Simulation summary

Task: estimate the rVV10 result for a sheet of ScPS4 [P-1] (2 layers).
Answer: ionization energy 6.5 eV